Relaxed structures from a DFT study of the gas-phase protolysis Rh(EtCp)(cod) + HI → Rh(cod)I + EtCpH; EtCpH: 1-ethylcyclopentadiene, cod: 1,5-cyclooctadiene

They can include metastable forms and fragments. Learned potentials proposed many of the starting structures.

The products' complex (15 C, 22 H, 1 I and 1 Rh atoms, singlet), relaxed in ωB97X-D3(BJ):
39
pbc="F F F"
Rh 0.46 -0.249 -0.192
C 0.475 1.085 4.225
H 0.27 2.037 4.739
H -0.224 0.329 4.618
H 1.496 0.773 4.496
C 0.332 1.24 2.707
H 1.036 2.003 2.338
H -0.683 1.596 2.457
C 0.602 -0.04 1.968
C -0.387 -1.013 1.635
H -1.459 -0.949 1.826
C 0.27 -2.069 0.931
H -0.216 -2.946 0.505
C 1.65 -1.713 0.855
H 2.405 -2.332 0.366
C 1.942 -0.774 2.018
H 2.086 -1.316 2.974
C -1.569 0.582 -0.608
H -2.062 0.633 0.366
C -0.624 1.56 -0.888
H -0.416 2.31 -0.119
C -0.197 1.931 -2.292
H 0.656 2.614 -2.206
H -1.014 2.495 -2.779
C 0.211 0.728 -3.167
H 1.021 1.044 -3.838
H -0.622 0.421 -3.82
C 0.696 -0.495 -2.399
H 1.751 -0.744 -2.525
C -0.124 -1.509 -1.922
H 0.358 -2.478 -1.758
C -1.636 -1.555 -1.992
H -1.983 -2.299 -1.256
H -1.955 -1.934 -2.981
C -2.3 -0.207 -1.686
H -2.366 0.407 -2.596
H -3.339 -0.378 -1.364
I 2.657 1.328 -0.479
H 2.8 -0.115 1.845
